Computed values

compound  symmetry  method  formation energy [eV per atom]
HgCd₄S₂TeSe₂  No. 8  PET-OMAD-S (machine-learned potential)  -0.46
Al₄PbBaO₈  No. 6  SevenNet-l3i5 (machine-learned potential)  -2.78
Rb₃Te₂Se  No. 143  PBEsol  -0.84
Cu₄La₂GeSbP₂  No. 24  HSE06  -0.74